compound  case  method  remark  result
amorphous carbon-doped silicon oxide (SiCOH) with a methyl/Si molar ratio of unity (represented by Si22C22O33H66)  one N2 molecule, guest stationary in the most stable position of one cell, its centre 2.64 Å from the nearest atom of the empty glass, nearest guest–host pair N–H at 2.56 Å  r2SCAN+rVV10  the glass is a bond-switching model  QTAIM charge of the molecule -0.02 e; bond distance within the molecule 1.112 Å; maximum displacement magnitude among the glass matrix atoms 0.34 Å; glass-network distortion energy ΔE_dist 0.02 eV
atomic H adsorbed on hydroxylated bixbyite In2O3(111), with 3.4 bridging OH per nm²  adsorbate surface density 0.56 × 10¹⁸ m⁻²  r2SCAN+rVV10  a self-trapped state could be lower; the gap nearly closes, so it's sensitive to the cell and method  q_ads (Bader, net) 0.57 e; VL shift upon adsorption -0.36 eV; absolute net spin population of the adsorbate from Hirshfeld analysis 0.00 μ_B
gaseous CBrI3  name: bromotriiodomethane  CCSD(T)//ωB97X-D3(BJ)  -  VIE 9.06 eV
dissociative electron capture by gaseous FeCl2(CO) to give FeCl(CO) + Cl⁻  -  r2SCAN-D4//ωB97X-D3(BJ)  not checked against measurements  thermodynamic threshold energy at 0 K -0.21 eV